Within r²SCAN with the gap of HSE06, with independent particles, O6 V1 Y3 (R-3) is found to have an extinction coefficient k of the film at 193 nm of 0.20 and a film refractive index at 193 nm of 2.22.
Within r²SCAN with the gap of HSE06, with independent particles, Mg1 Na2 O4 Si1 (Pc) is found to have an extinction coefficient k of the film at 193 nm of 0.02 and a film refractive index at 193 nm of 1.79.
Within r²SCAN+rVV10, with independent particles, Bi1 Sc2 Se1 (R-3m) is found to have an extinction coefficient k of the film at 193 nm of 1.73 and a film refractive index at 193 nm of 1.61.
Ir5 Ta1 (Cmmm) was studied in r²SCAN+rVV10, with independent particles, where its extinction coefficient k of the film at 193 nm equals 2.44, its film refractive index at 193 nm equals 1.17 and its thickness giving an optical density (OD) of 3 at a wavelength of 193 nm equals 45 nm.
Within r²SCAN with the gap of HSE06, with independent particles, C3 Sc4 (I-43d) is found to have an extinction coefficient k of the film at 193 nm of 1.66 and a film refractive index at 193 nm of 2.07.
Within r²SCAN, with independent particles, Mn5 Ti4 V3 (Amm2) is found to have an extinction coefficient k of the film at 193 nm of 2.19 and a film refractive index at 193 nm of 0.85.
Sc2 Se1 Si1 (Cmcm) was studied in r²SCAN, with independent particles, where its extinction coefficient k of the film at 193 nm equals 2.19 and its film refractive index at 193 nm equals 1.97.
CuAsO4 (C2/c) was studied in r²SCAN with the gap of HSE06, with independent particles, where its extinction coefficient k of the film at 193 nm equals 0.31 and its film refractive index at 193 nm equals 1.34.
Within r²SCAN, with independent particles, Cu2 Sc1 Si2 (I4/mmm) is found to have an extinction coefficient k of the film at 193 nm of 2.43 and a film refractive index at 193 nm of 1.53.
Cd3 Ho1 Pb1 (Cmmm) was studied in r²SCAN, with independent particles, where its extinction coefficient k of the film at 193 nm equals 1.89 and its film refractive index at 193 nm equals 0.71.
Ca1 Ni1 Sn3 (I4mm) was studied in r²SCAN, with independent particles, where its extinction coefficient k of the film at 193 nm equals 2.10, its film refractive index at 193 nm equals 0.84 and its thickness giving an optical density (OD) of 3 at a wavelength of 193 nm equals 54 nm.
Fe5 Mn1 (Amm2) was studied in r²SCAN, with independent particles, where its extinction coefficient k of the film at 193 nm equals 1.52 and its film refractive index at 193 nm equals 1.01.